Simulation summary

P6_3mc CdS(10-10)/P6_3mc CdBr2(0001) [4H polytype] / r2SCAN+rVV10 / separation work: 0.238 J/m2 / smallest cross-interface atomic separation: 3.31 Å / interface dipole potential step ΔV: 0.525 eV
Fm-3m SrSe(100) grown on P-3m1 Ag2BaS2(0001) / r2SCAN+rVV10 with HSE06 band edges / VBM of SrSe relative to Ag2BaS2: -0.0738 eV / CBM of SrSe relative to Ag2BaS2: 0.879 eV
NbC(100)/single-layer GeSe junction / r2SCAN+rVV10 with HSE06 band edges (remark: this method failed a lab check: a barrier's change between two contacts, against spectra) / φBn: 0.523 eV / φBp: 1.35 eV
P-4m2 AlGaAs2(100) [zincblende (110)] grown on P4mm BaTiO3(110) / r2SCAN+rVV10 with HSE06 band edges / VBM of AlGaAs2 relative to BaTiO3: 3.27 eV / CBM of AlGaAs2 relative to BaTiO3: 1.74 eV
amorphous SiO2/HfO2 with a mixed-oxide dipole layer (50% Al, 50% Mo) / r2SCAN meta-GGA (remark: a learned potential made the glass) / threshold voltage shift: -0.012 V / change in thickness on adding the layer: 3.29 Å / energy difference ΔE per cation relative to the parent oxide crystal: 0.114 eV
I-42d MgGeAs2(100)/P4/nmm ThOSe(001) / r2SCAN+rVV10 / separation work: 0.621 J/m2 / smallest cross-interface atomic separation: 2.84 Å / interface dipole potential step ΔV: 0.0614 eV
P6_3/mmc Sr(0001) on top of Fm-3m SrO(100) / r2SCAN+rVV10 with HSE06 band edges (remark: this method failed a lab check: a barrier's change between two metals on one substrate) / φBn: 0.495 eV / φBp: 4.28 eV
SrTiO3–SrGeO3 heterointerface (substrate: LaAl0.5Ga0.5O3(001)) / a dielectric-dependent hybrid+SOC (remark: this method failed a lab check: barrier for electrons) / CBM of SrGeO3 relative to SrTiO3: -1.31 eV
YU2C3 [I4/mmm], no spin / r2SCAN meta-GGA / density: 10.76 g cm⁻³ / cohesive energy: 6.58 eV per atom / density of states at the Fermi energy: 1.639 per eV per atom
P-6m2 GaSe(0001) grown on R-3c NaNO3(0001) / r2SCAN+rVV10 with HSE06 band edges / VBM of GaSe relative to NaNO3: 2.80 eV / CBM of GaSe relative to NaNO3: -0.552 eV
I4/mcm Cr5B3(101)/P-4m2 AlGaAs2(001) [zincblende (100)], coincidence cell 4 / r2SCAN+rVV10 / smallest cross-interface atomic separation: 2.14 Å / interface dipole potential step ΔV: 0.363 eV
Pnma LaScO3(001) grown on Pm-3m BaSnO3(110) / r2SCAN+rVV10 with HSE06 band edges / VBM of LaScO3 relative to BaSnO3: 0.464 eV / CBM of LaScO3 relative to BaSnO3: 3.72 eV